Computed values

DFT-HSE06 gives Sc4P3Se [Pm-3m, cubic] a B_0 of 104 GPa.
DFT-PBEsol predicts that Pd8GaGe2 [Immm] has a B_0 of 180 GPa.
DFT-r2SCAN predicts that the lutetium sulfide LuS2 [C2/m, monoclinic] has a B_0 of 81 GPa.
PET-OMAD-S (machine-learned potential) gives Y3PSb2 [I4/mmm, tetragonal] a B_0 of 69 GPa.